{"formula": "loss of one H atom from adsorbed SiH₄ to the Mo(110) surface, leaving SiH₃* and H*", "xc": "rev-vdW-DF2", "remark": "this method missed its lab check; it probably has a faster way to split; no saddle was found on the path", "Ea along the proposed path (from the adsorbed reactant) [eV]": 0.00, "maximum energy along the proposed reaction path, relative to the gas-phase reactant [eV]": -2.45}
{"formula": "TiO₂ in its rutile form", "case": "(111) film at +3% biaxial strain, space group Cc, the ideal rutile cell's axes a ≤ b, single domain at 0 K and fixed strain", "xc": "r2SCAN+rVV10 with PBEsol's Born charges and ε∞", "remark": "this method missed its lab check; functionals disagree on how polar it is; the cell is polar, so this may be a frozen ferroelectric's response; undoped rutile TiO2 comes out much too soft", "Tr(ε_static)/3": 213, "out-of-plane static dielectric constant": 197, "a-axis static dielectric constant": 151, "static dielectric tensor component εbb": 151, "c-axis static dielectric constant": 337}
{"formula": "amorphous In-Zn oxide (In:Zn = 1:3)", "case": "In atom (with a share of the trapped electrons; neighbours O at 2.09, 2.22, 2.28 and 2.34 Å; nearest metal In at 2.88 Å; 2.95 Å from the defect) at interstitial H (charge -1; as a hydroxyl; nearest metals Zn at 2.3 Å, Zn at 2.3 Å, Zn at 2.4 Å, Zn at 2.5 Å and Zn at 2.7 Å)", "xc": "r2SCAN ΔSCF", "remark": "not checked against measurements; a learned potential made the glass; it may ionize in a larger cell; metals trap two of the electrons, and in HSE06 such forms are almost never as stable as charge +1; includes a lasting rearrangement of the glass; without the cell's charged background, about 0.2 eV higher per unit of positive charge", "EB(In 3d) − ⟨EB(In 3d, defect-free film)⟩ [eV]": -0.23}
{"formula": "tetragonal (P42/nmc) HfO2 with Gd on 3.12% of the cation sites and F on 1.56% of the anion sites", "case": "stress-free, one quasi-random Hf31GdO63F cell", "xc": "r2SCAN+rVV10", "remark": "not checked against measurements", "minimum pseudocubic lattice parameter [Å]": 5.061, "intermediate axis length of the pseudocubic unit cell [Å]": 5.062, "longest pseudocubic lattice parameter [Å]": 5.189}
{"formula": "low-density non-crystalline InGaZnO₄ (mass density 4.75 g/cm³)", "case": "O atom (bonded to 1 In, 1 Ga and 1 Zn; 2.50 Å from the defect) at an O vacancy (charge 0; the missing O was bonded to 2 In and 1 Ga; nearest metals Ga at 1.9 Å, In at 1.9 Å, In at 2.4 Å, Zn at 3.3 Å and Zn at 3.4 Å)", "xc": "LAK on r2SCAN geometries", "remark": "such values missed their lab check; a learned potential made the glass; the structure isn't a minimum in HSE06", "¹⁷O QCC (C_Q) [MHz]": 4.56}
{"formula": "wurtzite AlN", "sg": "P6₃mc", "case": "aluminum-site lanthanum, defect charge q = 0, n_def = 1 × 10^20 cm^-3, orientation-averaged", "xc": "HSE06 (partly with r2SCAN force constants) + T-matrix and Boltzmann transport", "remark": "the same calculation in r2SCAN missed its lab check; from a small supercell, whose images affect the defect strongly", "lattice thermal conductivity κL at 200 K [W/(m K)]": 133, "lattice thermal conductivity κL at 400 K [W/(m K)]": 89.3, "lattice thermal conductivity κL at 600 K [W/(m K)]": 67.2}
{"formula": "perovskite-type SrTiO₃ co-doped on the Ti sublattice with 1 Sc and 1 Nb per 4 formula units", "case": "minimum-energy configuration among those sampled, fully optimized, P1 symmetry, a ≤ b ≤ c in pseudocubic notation, monodomain, clamped-cell response at 0 K", "xc": "DFT-PBEsol", "remark": "the same calculation in r2SCAN+rVV10 missed its lab check; functionals disagree on how polar it is; the cell is polar, so this may be a frozen ferroelectric's response; omits the quantum motion that keeps real SrTiO3 non-polar", "smallest eigenvalue of the static dielectric tensor": 71.4, "intermediate principal static relative permittivity": 97.5, "maximum principal static relative permittivity": 152}
{"formula": "cubic GaSb", "case": "antimony-site germanium", "xc": "DD-RSH-CAM", "remark": "this method missed its lab check", "upper limit of the stable charge-state range [e]": 0.00, "q_min (lowest stable charge state) [e]": -1}